Computed values

With r2SCAN+rVV10, we obtain for AcPtBr in #164 an effective mass of electrons of 1.70 m_e.
Calculations on Sc2Se3 in R-3c with r2SCAN yield an effective mass of electrons of 1.50 m_e.
With r2SCAN, we obtain for Ba₇Rh(BO₃)₆ in #148 an effective mass of electrons of 31.00 m_e.
With r2SCAN, we obtain for Cs₂ThO₃ in #12 an effective mass of electrons of 0.77 m_e.
Calculations on Cs₂InP in #38 with r2SCAN+rVV10 yield an effective mass of electrons of 1.00 m_e.
Calculations on PbMnPtO₆ in #163 with r2SCAN yield an effective mass of electrons of 0.41 m_e.
With r2SCAN, we obtain for LiTl(NO3)2 in C2/c an effective mass of electrons of 4.10 m_e.
With r2SCAN+rVV10, we obtain for Hg3HfSe2Cl6 in P-3m1 an effective mass of electrons of 0.97 m_e.
Calculations on C₉H₁₅NO₈ in #4 with r2SCAN+rVV10 yield an effective mass of electrons of 3.30 m_e.
Calculations on KLiMgBr₄ in #11 with r2SCAN+rVV10 yield an effective mass of electrons of 0.37 m_e.
With r2SCAN, we obtain for α-B in R-3m an effective mass of electrons of 0.76 m_e. As measured, B (β-rhombohedral, R-3m) has an electron mass of 4.5 m_e.
Calculations on Cu₂FeSbO₆ in #1 with r2SCAN+U yield an effective mass of electrons of 14.00 m_e.
With r2SCAN, we obtain for TlAl(CO3)2 in R-3 an effective mass of electrons of 0.99 m_e.
Calculations on Bi₂MgZrO₆ in #146 with r2SCAN yield an effective mass of electrons of 0.67 m_e.
Calculations on Fr₂B₂S₅ in #63 with r2SCAN+rVV10 yield an effective mass of electrons of 1.90 m_e.
Calculations on Ba2SrCu2HgO6 in P4/mmm with r2SCAN yield an effective mass of electrons of 0.88 m_e.